{"compound": "intermetallic IrPt2", "space_group": "P-3m1, trigonal", "system": "spin polarisation off", "method": "r²SCAN", "enthalpy of formation [eV per atom]": 0.06}